{"formula": "Cu2Sb2Se5", "sg": "C2/m, #12", "xc": "r2SCAN+rVV10", "exfoliation energy (E_exf) [meV/Å²]": 21.6, "E_exfol/atom [meV/atom]": 61, "exfoliation energy relative to a lower-energy bulk stacking [meV/Å²]": 22.3, "single-layer electronic density of states at the Fermi energy [per eV per atom]": 0.49, "work function W of the 2D sheet [eV]": 5.57}
{"formula": "La2GeAt2", "sg": "P-3m1", "xc": "r2SCAN+rVV10", "exfoliation energy (E_exf) [meV/Å²]": 13.7, "E_exfol/atom [meV/atom]": 48, "exfoliation energy relative to a lower-energy bulk stacking [meV/Å²]": 14.2}
{"formula": "K3Sn5Cl3F10", "sg": "Cmcm, #63", "xc": "r2SCAN+rVV10", "exfoliation energy (E_exf) [meV/Å²]": 17.2, "E_exfol/atom [meV/atom]": 36, "ionization potential (IP) of the isolated layer [eV]": 5.67}
{"formula": "V3SBr6Cl", "sg": "Cm, #8", "xc": "r2SCAN+U+rVV10", "exfoliation energy (E_exf) [meV/Å²]": 14.7, "E_exfol/atom [meV/atom]": 61, "vacuum level shift ΔE_vac across the layer [eV]": 0.14, "net magnetic moment of the monolayer [μB per formula unit]": 6, "monolayer thickness excluding van der Waals radii [Å]": 2.97}